Computed values

[DFT (r2SCAN)] osmium (Os) (P6₃/mmc, #194), freestanding 0.65 nm (0001) film, 3 atomic layers (remark: this method missed its lab check on elements' work functions): work function Φ = 5.25 eV
[rev-vdW-DF2] adlayer of MoCp on Mo(110), 1.75 nm² cell (remark: lies above a mixture of thinner and denser layers in rev-vdW-DF2): Φ(θ = 1.1 nm⁻²) = 4.13 eV, layer-averaged Bader charge of the adsorbates at a surface density of 1.1 nm⁻² = -0.33 e, Φ(θ = 2.3 nm⁻²) = 3.80 eV, layer-averaged Bader charge of the adsorbates at a surface density of 2.3 nm⁻² = -0.38 e
[r2SCAN+rVV10] pseudomorphic Ru/TiN(111) with a clean, Ti-terminated substrate, 3 monolayers (remark: the slab's magnetism may be an artefact): Φ = 4.58 eV, d_min(first layer–Ti_sub) = 2.71 Å, average Bader charge of the first-layer atoms = -0.66 e, unsigned Hirshfeld spin moment per atom in the outermost layer = 0.00 Bohr magnetons, ε_d − E_F (top layer) = -1.44 eV
[rev-vdW-DF2] acac-covered Ru(0001), 1.59 nm² cell, acac: acetylacetonate (remark: a forced packing, past saturation): Φ(θ = 5.0 nm⁻²) = 4.15 eV, layer-averaged Bader charge of the adsorbates at a surface density of 5.0 nm⁻² = -0.57 e
[rev-vdW-DF2] an adlayer of CH3C on Al/Sc-terminated Al3Sc(111), 1.16 nm² cell (remark: the surface itself rearranges; lies above a mixture of thinner and denser layers in rev-vdW-DF2): Φ(θ = 7.7 nm⁻²) = 3.73 eV, layer-averaged Bader charge of the adsorbates at a surface density of 7.7 nm⁻² = -2.03 e
[RPBE//r2SCAN+rVV10] Br-adsorbed TiN(100) (θ = 2.8 Br/nm², initially adsorbate-free surface), 0.71 nm² cell: Φ = 5.11 eV, work function change relative to the unmodified surface = 2.48 eV
[RPBE on rescaled r2SCAN geometries] tantalum monoarsenide (TaAs) (I4₁md, #109), freestanding 1.21 nm (100) film, 7 atomic layers (remark: this method missed its lab check on elements' work functions): work function Φ = 4.55 eV
[PBEsol on rescaled r2SCAN geometries] IrAl (Pm-3m), free-standing 0.98 nm diameter [110] nanowire, 24 atoms per repeat, as Al12Ir12 (remark: this method missed its lab check on elements' work functions): work function Φ = 4.54 eV
[PBEsol on rescaled r2SCAN geometries] ruthenium monoaluminide (RuAl) (Pm3̄m, #221), freestanding 0.78 nm (111) film, 9 atomic layers, both faces Al-terminated (remark: this method missed its lab check on elements' work functions): work function Φ = 4.56 eV
[PBEsol on rescaled r2SCAN geometries] rhodium aluminide (RhAl) (Pm3̄m, #221), freestanding [100]-oriented nanowire, 0.95 nm in diameter,, 16 atoms per repeat, as Al8Rh8 (remark: this method missed its lab check on elements' work functions): work function Φ = 4.42 eV
[rev-vdW-DF2] (100) facet of δ-Ni₂Si (b < a < c setting), Ni-terminated, with adsorbed NH₂, 1.05 nm² cell (remark: the surface itself rearranges; may be far too high, as forms that rebuild the surface were set aside): Φ(θ = 13.4 nm⁻²) = 3.04 eV, layer-averaged Bader charge of the adsorbates at a surface density of 13.4 nm⁻² = -0.62 e
[RPBE on rescaled r2SCAN geometries] RhSi (Pnma), free-standing 0.58 nm diameter [010] nanowire, 6 atoms per repeat, as Rh3Si3 (remark: this method missed its lab check on elements' work functions): work function Φ = 4.18 eV